compound	symmetry	case	theory	remark	DOS at EF [states/(eV atom)]
Ni	Fm-3m	free-standing 0.52 nm thick (100) film, 3 atomic layers	r2SCAN on rescaled PBEsol geometries	-	1.32
cubic rhodium	Fm3̄m	randomly placed Hf atoms on Rh sites, defect-to-lattice-site ratio 2.9:100	r2SCAN on PBEsol geometries	-	1.1
amorphous Ta₃₀Si₄₅C₂₅ (a-Ta₃₀Si₄₅C₂₅)	-	prepared by the melt-quenching technique	r2SCAN on PBEsol geometries	some light atoms bonded to each other; not fully relaxed; a learned potential made the glass	0.33
cubic cobalt monosilicide	P2₁3	free-standing 1.35 nm diameter [110] nanowire, 84 atoms per unit cell, composition Co₄₂Si₄₂	r2SCAN	magnetic here, unlike the bulk, perhaps spuriously	0.196